Calculated properties

compound  symmetry  case  functional  remark  result  lab value
orthorhombic SnSeS (110) surface  Imma  13.5 Å slab  r2SCAN  -  ionization energy 6.05 eV  -
orthorhombic Ge5Si (100) surface  Imm2  slab thickness 6.0 Å, H-passivated  PBEsol  -  surface energy relative to the bulk and H2 molecules 0.333 J/m²  -
monoclinic Si6GeC5  Pm  -  GFN1-xTB (tight binding)  -  volume 13.2 Å³/atom  -
orthorhombic Cu2GeTe3  Imm2  -  PBEsol  -  volume 26.2 Å³/atom  -
α-cristobalite-like CO2 (100) surface  P41212  8.1 Å slab  HSE06@PBE  -  calculated smallest direct gap 6.917 eV  -
monoclinic SnK2As2  C2/c  Sb(Sn) defect, 1/6 substitution  HSE06  -  calculated widest gap near the Fermi level 0.760 eV; calculated gap between filled and empty levels 0.517 eV; net spin moment of the cell 1 μB; largest spin moment on one atom 0.088 μB  -
tetragonal Fe2KAs2  I4/mmm  -  PBE  -  net magnetic moment 0.32 μB/atom  -
monoclinic SnZrS4  P2/m  ultrathin sheet, 3L  optB88-vdW  -  electron affinity 6.52 eV  -
orthorhombic Al4PSb3  Pmm2  Si(P) defect, +2% (001) epitaxial strain, dopant fraction 1/4  PBEsol  -  calculated widest gap near the Fermi level 0.576 eV; calculated gap between filled and empty levels 0.000 eV  -
cubic Ge3N4  I-43d  -  HSE06@PBE  -  calculated widest gap near the Fermi level 3.318 eV; calculated gap between filled and empty levels 3.318 eV  -
TiTaO4  I41md  (110) surface, 7.1 Å film  r2SCAN  doubtful  density of states within about 0.2 eV of the Fermi level 0.164 states/eV per atom; spin polarisation near the Fermi level 69.96 %  -
NaIO2F2  Cmcm  Hg substituting for Na, 1 in 4  PBEsol  doubtful  net spin moment of the cell 1.001 μB  -
tetragonal In2NiCo  P4/mmm  -  PET-OMat-S (machine-learned potential)  -  elastic constant C44 63.06 GPa; Poisson's ratio (Hill average) 0.350  -
rock-salt SrS (001) surface  Fm-3m  9.0 Å slab  r2SCAN  -  ionization energy 4.71 eV  -
ZrPtGe2  Pmn21  -  PBEsol  -  density of states within about 0.4 eV of the Fermi level 0.373 states/eV per atom  -
orthorhombic AgAs2 (001) surface  Pnnm  9.1 Å slab  PBE  -  surface energy 0.60 J/m2  -
InGa15Sb16  I-43m  -  LDA  -  calculated gap between filled and empty levels 0.000 eV  -
BaAgBi  P63/mmc  K substituting for Ba, 1 in 8  PET-OMAD-S+D3(BJ) (machine-learned potential)  -  substitution energy 1.51 eV  -
ZnGeN2  P21/c  -  PBEsol  -  lattice constant a 5.482 Å; lattice constant b 6.382 Å; lattice constant c 5.485 Å; density 5.747 g/cm³; mean distance to the nearest neighbour 1.898 Å; β of the conventional cell 91.07 °  -
Ti3AlCrN5  Cm  -  TPSS  doubtful: it includes the strain energy of another functional's geometry  formation energy -1.40 eV/atom  -
tetragonal SnPbTe2  P4/mmm  -  rev-vdW-DF2  -  calculated band gap 0.00 eV  -
CuPt-ordered Ga2PAs (11-20) surface  -  5.9 Å slab  LDA  -  ionization energy 5.39 eV  -
orthorhombic Mo2Ta3C5  Immm  -  PBEsol  -  formation energy -0.37 eV/atom  -
trigonal ReTiSi  P31m  Mo(Re) defect, 1/9 substitution  PET-OMat-S (machine-learned potential)  -  substitution energy 0.22 eV  -
tetragonal TiHf3C2N2 (110) surface  P4mm  11.4 Å slab  PBEsol  doubtful: it includes the strain energy of another functional's geometry  surface energy 1.68 J/m2  -
orthorhombic Li2S  Immm  Bi(S) defect, +3.6% (110) epitaxial strain, dopant fraction 1/8  WC  doubtful: the moment doesn't fit the electron count, so bands are partly filled on this k-mesh  net spin moment of the cell 0.811 μB; largest spin moment on one atom 0.255 μB  -
trigonal Al3Cu2 (0001) surface  P-3m1  20.2 Å slab  revPBE  -  density of states within about 0.2 eV of the Fermi level 0.310 states/eV per atom  -
Ga2AsCl  Pmn21  (100) surface, 6.0 Å film  LDA  -  ionization energy 5.47 eV  -
monoclinic TaTi2HfSi8  Pm  Vac(Si)^{0} defect (site 2 of 8), 24-atom supercell, referenced to the pure elements  PBEsol  -  formation energy 0.59 eV  -
1T-HfSe2  -  -  HSE06@PBE  -  calculated band gap 1.04 eV  band gap = 1.1 eV
tetragonal Pt6FeMn  P4/mmm  -  PET-OMat-S (machine-learned potential)  -  volume 15.0 Å³/atom  -
trigonal AlGaSb2  P3m1  -  LDA  -  lattice constant a 4.294 Å; lattice constant c 21.25 Å  -